At the r2SCAN+rVV10 level, the reaction Hf(NEtMe)4 → C12H31HfN4* + H* (by C-H scission; Hf(NEtMe)4 = tetrakis(ethylmethylamido)hafnium) at a full inhibitor layer of acetic acid (bound by AcOH → C2H3O2* + ½ H2; 6.7 per nm²) on clean (111) facet of Cu (1.48 nm² cell) (remark: the inhibitors move aside, over an unknown barrier) shows a QTAIM charge of the reacting Cu atom at the transition state of 0.12 e, a QTAIM charge of the reacting C atom at the transition state of 0.51 e and a QTAIM charge of the reacting H atom at the transition state of -0.21 e. According to HSE06-D3(BJ)//r2SCAN+rVV10, the reaction GeH4(g) + Cl* → H* + GeH3Cl(g) (exchange with a surface group; the two bonds swap partners) at a surface Ge atom on Ge(001)-(2×1):Cl (2.56 nm² cell) (remark: not checked against measurements) has an adsorption energy before reaction, E(adsorbed) − E(separated) of -0.18 eV, a reaction energy ΔE, separated reactants → separated products of 0.05 eV, a reaction energy excluding product desorption (separated reactants to adsorbed products) of -0.27 eV and a desorption energy of the gas-phase product of 0.31 eV. According to r2SCAN+rVV10//rev-vdW-DF2, cyclo-C(CH2CH3)CH2CH2CH2CH2CH adsorbed on Ru(10-11) (remark: the same calculation in rev-vdW-DF2 missed its lab check on binding energies) has a harmonic ΔG_ads at 200 °C, 10 Pa of -0.72 eV, a harmonic ΔG_ads at 300 °C, 10 Pa of -0.43 eV and a harmonic ΔG_ads at 400 °C, 10 Pa of -0.15 eV. At the r2SCAN+rVV10 level, a tetragonal P4mm KNbO3(001) slab between two Ir-terminated IrAl(001) contacts held at the same potential (17 cation planes thick, ending in KO, CsCl-type IrAl strained to fit the film, abrupt single-domain model, at the interface that the polarization points toward) (remark: not checked against measurements; the electrode is strained by up to 6.1%) shows a vertical distance between the outermost film cations and the electrode's surface plane of 2.56 Å, a Δz_buckling (first electrode layer) of 0.22 Å, a Q_Bader/A of the electrode's nearer half of 0.77 e/nm², an avg. Bader charge, outermost film O of -1.12 e and a max. height of film O above the film's terminating cation layer of 0.30 Å. According to ωB97X-D3(BJ), gaseous Ti(OH)4 (name: tetrahydroxotitanium) has a vibrational zero-point energy of 1.408 eV. According to r²SCAN, an unsupported 2.99-nm-thick nanosheet with (100) faces, made of cubic Nb in Im-3m (18 atomic layers, 300 K, current along [001]) (remark: not checked against measurements) has a ballistic Landauer conductance per unit width at μ − E_F = -0.2 eV of 63.3 G₀/nm, a ballistic Landauer conductance per unit width at μ − E_F = -0.1 eV of 58.1 G₀/nm, a ballistic Landauer conductance per unit width at μ − E_F = +0.1 eV of 50.7 G₀/nm and a ballistic Landauer conductance per unit width at μ − E_F = +0.2 eV of 42.6 G₀/nm. According to rev-vdW-DF2, the conversion of adsorbed HCOOH and adsorbed chlorine into adsorbed HCOO and adsorbed HCl on Mo(321) has an O-H bond length in the transition state (breaking bond) of 1.33 Å, a H-Cl bond length in the transition state (forming bond) of 1.48 Å, a ν_imag of the transition state (magnitude, slab frozen) of 394 cm⁻¹, a net atomic Bader charges summed over the adsorbate in the transition state of -0.78 e and a zero-point energy correction to the forward activation energy of -0.14 eV. According to LAK on r2SCAN geometries, an O atom (bonded to 2 Ga and 2 Zn; 2.94 Å from the defect) at interstitial H (charge -1; as H on metal; nearest metals Zn at 1.6 Å, Zn at 1.7 Å, Ga at 2.3 Å, Zn at 2.8 Å and In at 3.1 Å) in amorphous In-Ga-Zn-O (In:Ga:Zn = 1:3:6) (remark: such values missed their lab check; a learned potential made the glass; usually not the lowest form at this charge) has a nuclear quadrupole coupling constant C_Q of ¹⁷O of 2.85 MHz. According to r²SCAN, Ru at the Σ5 (310)[001] symmetric tilt grain boundary in fcc Rh (substituting for Rh, 1.09 solute atoms per nm²) has a nearest-neighbor Ru-Rh distance (shortest) of 2.61 Å, a Ru solute Bader net charge of 0.27 e and a dilation normal to the GB plane relative to the clean GB of 0.00 Å. At the optB88-vdW//r2SCAN+rVV10 level, tricarbonyl(2,3-dimethylbutadiene)ruthenium adsorbed on a full inhibitor layer of butylphosphonic acid (bound by BuPO3H2 → PC4H10O3* + ½ H2; 5.6 per nm²) on clean TiN(100) (1.78 nm² cell) (remark: not checked against measurements) shows an energy of molecular adsorption, with negative values meaning bound of -0.61 eV. At the HSE06 level, interstitial H atom in the vicinity of the a-ZrO2/a-Al2O3 interface (5.8 Å into the amorphous ZrO2 from interface 2, bonded to 1 O at charge +1, bonded to 2 Zr at charge -1) (remark: one site in one model; a metastable level; the H stays a proton, with its electrons on the stack's own atoms; this method missed its lab check; includes rebonding) shows a vertical CTL (-1 → 0) referenced to the VBM of a-ZrO2 of 0.39 eV, an energy gained by relaxing the defect in charge state 0 from the geometry of charge state -1 of 3.01 eV and a ΔQ between the relaxed geometries of charge states 0 and -1 of 12.2 amu^½ Å. At the HSE06//r2SCAN+rVV10 level, fluorinated rutile SnO2(110) with 4.7 terminal F/nm² and 4.7 bridging F/nm², plus 4.7 adsorbed HF/nm² (1.29 nm² cell) (remark: a rebuilt layer, which a real surface needn't reach; sensitive to the slab's thickness) shows a ΔV_vac relative to the unmodified surface, referenced to the bulk-like potential in the slab interior of -0.32 eV. According to HSE06 ΔSCF on r2SCAN+rVV10 geometries, a C atom (in C5H5N; bonded to H, N and C, and to Si of the surface) of reacted pyridine (inserted into a surface Si-Si bond) on F/Si(100)-(2×1) (1 ML, one F per dimer atom) (coverage 0.85 per nm²) (remark: other products may be lower) has a C 1s binding energy (referenced to the vacuum level of the adsorbate-free surface, calibrated to one measured line) of 291.36 eV. According to ωB97X-D3(BJ), gaseous HfS (name: hafnium monosulfide) has a Hirshfeld charge on Hf of 0.39 e and a Hirshfeld charge on S of -0.39 e. At the r2SCAN+rVV10 level, the reaction Cu* + I* + pyridine(g) → Cu vacancy + CuI(py)(g) (py = pyridine) at a top Cu atom (originally bonded to 3 I) on CuI(110) (1.52 nm² cell) (remark: not checked against measurements; includes a rearrangement of the surface; the vacancy's form may be peculiar to r2SCAN+rVV10) shows an overall ΔE per removed atom of 1.60 eV. At the ωB97X-D3(BJ) level, gaseous Rh(CNMe) (name: (methyl isocyanide)rhodium) shows a vibrational zero-point energy of 1.281 eV, a lowest harmonic vibrational frequency of 104 cm⁻¹ and a highest harmonic frequency of 3148 cm⁻¹. According to ωB97M-V//ωB97X-D3(BJ), the gas-phase dissociative electron attachment e⁻ + chd → C6H7 (SMILES [CH]1C=CC=CC1) + H⁻ (parent molecule: 1,3-cyclohexadiene) (remark: not checked against measurements) has a thermodynamic energy threshold E_thr at 0 K of 2.39 eV. At the ωB97M-V//ωB97X-D3(BJ) level, the dissociation of gaseous RuCl2⁺ into RuCl and Cl⁺ (remark: not checked against measurements) shows a ΔE_diss(0 K) of 7.02 eV. According to HSE06 (partly with r2SCAN force constants) + T-matrix and Boltzmann transport, interstitial F in wurtzite GaN in P63mc (charge -1, no free-carrier scattering, 1e20 defects/cm³, 300 K, relaxation-time approximation) (remark: the same calculation in r2SCAN missed its lab check on dopants that give free carriers; the defect's scattering is probably a little low) has a frequency below which phonons contribute 50% of κ_L of 2.5 THz and a phonon mean free path ℓ at which the normalised accumulated κ is 50% of 640 nm. According to scalar-relativistic PBE0, an isolated pair of neutral H and Os atoms (lowest electronic state found, head-on collision, by centre-of-mass energy) (remark: not checked against measurements; lacks spin-orbit coupling, which matters here) has a minimum internuclear distance at a collision energy of 1 eV of 1.142 Å, a minimum internuclear distance at a collision energy of 3 eV of 1.074 Å, a minimum internuclear distance at a collision energy of 10 eV of 0.934 Å, a minimum internuclear distance at a collision energy of 30 eV of 0.754 Å and a minimum internuclear distance at a collision energy of 100 eV of 0.545 Å. At the r2SCAN ΔSCF level, an O atom (of a hydroxyl; neighbours In at 2.13 Å (which has 6 O), In at 2.15 Å (4 O), In at 2.31 Å (5 O); H at 0.992 Å; 0.99 Å from the defect) at interstitial H (charge -1; as a hydroxyl; nearest metals Ga at 2.4 Å, In at 2.4 Å, In at 2.7 Å, Ga at 2.9 Å and In at 2.9 Å) in amorphous In-Ga-Zn-O (In:Ga:Zn = 5:1:3) (remark: a learned potential made the glass; the structure isn't a minimum in HSE06; metals trap two of the electrons, and in HSE06 such forms are almost never as stable as charge +1; includes a lasting rearrangement of the glass; without the cell's charged background, about 0.2 eV higher per unit of positive charge) shows an oxygen 1s core-level binding energy minus its mean value in the film without defects of 1.58 eV. At the PW6B95-D3(BJ)//ωB97X-D3(BJ) level, the gas-phase ligand exchange SiF4 + SiH2Cl2 → SiClF3 + SiH2ClF (remark: not checked against measurements) shows an enthalpy change from reactants to products at 298 K of 10.7 kJ mol⁻¹. According to r2SCAN+rVV10//rev-vdW-DF2, the surface reaction TiF4* + Al* → TiF3* + AlF* on the Al-terminated Al3Ti(110) surface (remark: this method puts whole depositions too far uphill; may include the slab's own magnetism) has a ΔE of reaction with adsorbates at infinite separation of 0.44 eV. According to RPBE//r2SCAN+rVV10, the reaction Ni* + NH3(g) → Ni(NH3)* at the added Ni atom (originally bonded to 4 Cl) on NiCl2(10-14) with a single NiCl2 unit added (1.44 nm² cell) (remark: not checked against measurements; its electronic state is in doubt) has a reaction energy for uptake of the ligand of -0.97 eV.